DFT results

We ran RPBE on the (10-11) surface of Ba3CrN3 (P6_3/m, hexagonal) and found that its adsorption energy of intact N2 (RPBE) is -0.14 eV.
When MnFe2GaO6 (P-1) is calculated with r2SCAN+U, the modulus of rigidity is 86 GPa and the modulus of elasticity in tension is 228 GPa.
We ran DFT (r2SCAN) on BeGeAs2 (P41212) and found that its volume per atom is 20.9 Å³/atom.
We ran r2SCAN+rVV10 on the (11-20) surface of alpha-Hg (R-3m, rhombohedral) and found that its work function φ is 4.40 eV. As measured, Hg (solid, R-3m) has a work function of 4.49 eV (83 to 234 K, photoelectric threshold).
When the neutral S vacancy (VS) in Ca3Ga2As2S2 (R-3m, rhombohedral) (S-rich) is calculated with r2SCANh, the defect formation energy is 5.38 eV.
We ran DFT (r2SCAN) on ScPt6Bi2 (I4mm, tetragonal) and found that its modulus of rigidity is 43 GPa and its modulus of elasticity in tension is 116 GPa.
We ran DFT (r2SCAN) on Ga3AlN4 (Pm) and found that its net spin moment is 0.00 μB/atom.
We ran DFT (r2SCAN) on TaNb38O40 (P4, tetragonal) and found that its net spin moment is 0.00 μB/atom.
We ran DFT (r2SCAN) on Nowotny–Juza LiZnAs and found that its net spin moment is 0.00 μB/atom.
When the (001) surface of Ni6PdSi (P4/mmm, tetragonal) is calculated with DFT (r2SCAN), the surface energy is 2.10 J/m².
We ran DFT (r2SCAN) on the (010) surface of SrNdScGeO6 (Pc) (remark: 4f levels left out) and found that its IP is 6.35 eV.
We ran DFT (r2SCAN) on Al2O3 (Pm, monoclinic) and found that its net spin moment is 0.00 μB/atom.
When Re3MnIr4 (Pmma, orthorhombic) is calculated with DFT (r2SCAN), the √⟨v_F²⟩ is 4.23 10⁵ m/s, the plasma frequency for light polarized along a is 4.08 eV, the b-axis plasma frequency is 4.99 eV and the ω_p,c is 1.77 eV.
We ran DFT (r2SCAN) on the (001) surface of D022 VPt3 and found that its work function φ is 4.87 eV.
When KNiPtGe2 (F222, orthorhombic) is calculated with DFT (r2SCAN), the crystal density is 6.75 g/cm³, the formation energy with respect to competing phases is 77 meV per atom, the cohesive energy E_c is 4.11 eV atom⁻¹ and the DOS(E_F) is 0.34 per eV per atom.
We ran r2SCAN+rVV10 on MgBeB6 (Imma) and found that its net spin moment is 0.00 μB/atom.
We ran r2SCAN+rVV10 on Cu2HgSnTe4 (Pna21) and found that its flatness of the Wulff construction is 1.57.
We ran r2SCAN+U on RbSrBiF6 (Cm, monoclinic) and found that its net spin moment is 0.00 μB/atom.
We ran r2SCAN+rVV10 on ordered Sn0.1Si0.9 (I-4, tetragonal) and found that its crystal density is 2.91 g/cm³, its formation energy with respect to competing phases is 42 meV per atom and its cohesive energy E_c is 4.64 eV atom⁻¹.
We ran r2SCAN+rVV10 on LiZn3InS5 (I-4) and found that its volume per atom is 20.5 Å³/atom.
We ran HSE06, as a correction to r2SCAN on the (110) surface of SrTh(BO3)2 (Pmc2_1, orthorhombic) (against: GaN) (remark: about 1.0 eV more on a face of like energy) and found that its HSE06 ionisation potential (IP) is 5.90 eV and its EA (HSE06) is -0.65 eV.
When Sr2BiTaO6 (P2_1/c, monoclinic) is calculated with r2SCAN+rVV10, the average electron effective mass is 0.58 mₑ.
When Zr2N (I4_1/amd, tetragonal) is calculated with DFT (r2SCAN), the net spin moment is 0.00 μB/atom.
When Pd30Zn4As (Pmmm, orthorhombic) is calculated with DFT (r2SCAN), the net spin moment is 0.00 μB/atom.
When NiHf7O16 (P1) (no spin) is calculated with DFT (r2SCAN), the volume per atom is 11.3 Å³/atom.
We ran r2SCAN+rVV10 on K2Ca7 (P-3m1, trigonal) and found that its crystal density is 1.40 g/cm³, its cohesive energy E_c is 1.88 eV atom⁻¹ and its DOS(E_F) is 0.635 per eV per atom.
When a Na interstitial (Na(i)) in BaPrAlTiO6 (P2_1/m, monoclinic) is calculated with r2SCAN, against HSE06's band edges (remark: 4f levels left out), the donor ionization energy is 0.62 eV and the depth ΔE of the deepest defect level from the closer of E_c and E_v is 0.62 eV.
When N-YAM (Y4Si2O7N2) is calculated with DFT (r2SCAN), the heat of formation is -3.21 eV atom⁻¹.
When the (010) surface of Co3NiIr2 (Pm) is calculated with DFT (r2SCAN) (remark: on the Co2Ir side of (010), O next to Co and Ir, H to Ir), the r²SCAN co-adsorption energy of adjacent H2O fragments is -0.97 eV.
We ran r2SCAN+U on CaVSi2O6 (C2/c) and found that its largest local moment is 2.23 μB, its saturation magnetization is 0.00 T and its energy advantage of parallel spin alignment over the best alternative arrangement is -71 meV per magnetic atom.
When NaGaTe2 (I-42d) is calculated with hybrid DFT (HSE06), the theoretical min. direct gap is 2.31 eV and the bandgap calculated with spin–orbit coupling (SOC) is 2.13 eV.
We ran DFT (r2SCAN) on the (20-21) surface of SrIr2P2 (P3221) (remark: may be polar) and found that its surface energy is 1.27 J/m².